DFT results

When IrCo5 (space group Amm2) (at 6 GPa) is calculated with LDA, the magnetic moment is 1.34 μB/atom. Measurements on Mg0.5Zn0.5O (alloy) find a band gap of 4.5 eV (film, metastable solid solution). We ran PBE0 on MgZnO2 (space group Cm) and found that its computed band gap is 4.25 eV. In experiments on RuSi2 (phase not stated), the formation enthalpy is -16 kcal/mol, or -0.231 eV/atom (298 K). When RuSi2 (space group Fm-3m) is calculated with GGA-PBEsol, the formation energy is -0.30 eV/atom. We ran GGA-PBEsol on Zn2Ni7CoLa2 (space group P-6m2) ((0001)-plane biaxial strain: +2%) and found that its volume is 14.6 Å³/atom. When Al4TeSeS2 (space group P3m1) (ordered, space group P3m1, 0% unlike pairs) is calculated with r2SCAN+D3(BJ) (remark: doubtful: it includes the strain energy of another functional's geometry), the formation energy is -0.78 eV/atom. We ran PET-MAD-S 1.6 (machine-learned potential) on HgCdSSe (space group R3m) (remark: without LO-TO splitting) and found that its highest zone-center phonon is 254 cm-1. We ran BLYP on NiPtCo6 (space group P-6m2) (+2% axial strain along [11-20] at fixed cross-section) and found that its magnetic moment is 1.37 μB/atom. When NbScCa2O6 (space group P4/mmm) is calculated with GGA-PBE, the computed smallest direct gap is 1.441 eV. When Ba2OTe (space group R-3m) is calculated with r²SCAN, the hole mass (harmonic mean over directions) is 0.520 m_e. When Mg4AuAs3 (space group P-6m2) is calculated with GGA-PBEsol, the density of states within about 0.2 eV of the Fermi level is 0.301 states/eV per atom. When HgMnRbCsF6 (space group P4/nmm) is calculated with LDA+U (remark: doubtful), the electron effective mass is 1.39 m_e. When a sheet of InSe (+1% biaxial strain in its plane) is calculated with LDA, the ionization potential is 5.61 eV.